Cr2FeGaN (P4/mmm, tetragonal) by DFT (r2SCAN) (remark: metallic, and in good metals electrons carry most of the heat) -> B/G 1.86, vl 5.78 km s⁻¹, S-wave velocity VS 3.24 km s⁻¹, average speed of sound 3.60 km s⁻¹, Debye temperature θD 468 K, theoretical minimum κL 1.3 W/m-K
Mg2Ir5AlB2 (P4/mbm, tetragonal) by DFT (r2SCAN) (remark: metallic, and in good metals electrons carry most of the heat) -> B/G 1.89, vl 5.41 km s⁻¹, S-wave velocity VS 3.01 km s⁻¹, average speed of sound 3.36 km s⁻¹, Debye temperature θD 427 K, theoretical minimum κL 1.2 W/m-K
thortveitite-type cadmium diarsenate (C2/m, monoclinic) by DFT (r2SCAN) -> B/G 2.94, vl 5.34 km s⁻¹, S-wave velocity VS 2.59 km s⁻¹, average speed of sound 2.91 km s⁻¹, Debye temperature θD 361 K, theoretical minimum κL 1.0 W/m-K
LiBiPd2O4 (P4/nmm, tetragonal) by DFT (r2SCAN) -> B/G 2.72, vl 4.00 km s⁻¹, S-wave velocity VS 1.99 km s⁻¹, average speed of sound 2.23 km s⁻¹, Debye temperature θD 282 K, theoretical minimum κL 0.80 W/m-K
Pt4Zn3Ga (I4/mmm, tetragonal) by DFT (r2SCAN) (remark: metallic, and in good metals electrons carry most of the heat) -> B/G 2.70, vl 4.42 km s⁻¹, S-wave velocity VS 2.20 km s⁻¹, average speed of sound 2.47 km s⁻¹, Debye temperature θD 303 K, theoretical minimum κL 0.83 W/m-K
elemental sulfur (C2, monoclinic) by r²SCAN+rVV10 -> B/G 1.63, vl 3.52 km s⁻¹, S-wave velocity VS 2.05 km s⁻¹, average speed of sound 2.27 km s⁻¹, Debye temperature θD 231 K, theoretical minimum κL 0.49 W/m-K; vs measured: S (Fddd): Debye temperature 174 K (calorimetric, from T-cubed law below 20 K)
CoN2F2 (P-3m1, trigonal) by r²SCAN+rVV10 -> B/G 3.46, vl 3.64 km s⁻¹, S-wave velocity VS 1.66 km s⁻¹, average speed of sound 1.87 km s⁻¹, Debye temperature θD 234 K, theoretical minimum κL 0.68 W/m-K
La4AgO7 (C2/m, monoclinic) by DFT (r2SCAN) -> B/G 2.30, vl 5.23 km s⁻¹, S-wave velocity VS 2.75 km s⁻¹, average speed of sound 3.07 km s⁻¹, Debye temperature θD 365 K, theoretical minimum κL 0.95 W/m-K
Ag3OF (C2/m, monoclinic) by DFT (r2SCAN) -> B/G 7.22, vl 3.39 km s⁻¹, S-wave velocity VS 1.16 km s⁻¹, average speed of sound 1.32 km s⁻¹, Debye temperature θD 159 K, theoretical minimum κL 0.52 W/m-K
HfAuZn4 (P6/mmm, hexagonal) by DFT (r2SCAN) (remark: metallic, and in good metals electrons carry most of the heat) -> B/G 2.70, vl 4.00 km s⁻¹, S-wave velocity VS 1.99 km s⁻¹, average speed of sound 2.23 km s⁻¹, Debye temperature θD 265 K, theoretical minimum κL 0.71 W/m-K
Sc3Ni2Ru (P4/mmm, tetragonal) by DFT (r2SCAN) (remark: metallic, and in good metals electrons carry most of the heat) -> B/G 2.28, vl 5.69 km s⁻¹, S-wave velocity VS 2.99 km s⁻¹, average speed of sound 3.35 km s⁻¹, Debye temperature θD 397 K, theoretical minimum κL 1.0 W/m-K
K2MnCl2F2 (I4/mmm, tetragonal) by r²SCAN+U -> B/G 1.87, vl 4.53 km s⁻¹, S-wave velocity VS 2.53 km s⁻¹, average speed of sound 2.82 km s⁻¹, Debye temperature θD 306 K, theoretical minimum κL 0.71 W/m-K